DFT results

Task: estimate the r²SCAN result for HfCoGa2 (I4mm).
Answer: average Bader volume of Hf 13.9 Å3, average Bader volume of Co 14.6 Å3 and average Bader volume of Ga 15.5 Å3

Task: estimate the r²SCAN result for BaZn3In2O7 (P63mc).
Answer: electron effective mass for density of states calculations 0.22 mₑ, NC (300 K) 2.6e+18 cm⁻³, ΔE to next CB 2.12 eV, effective hole mass 2.8 mₑ, m*_DOS,h 6.7 mₑ and 300 K effective density of valence-band states NV 4.4e+20 cm⁻³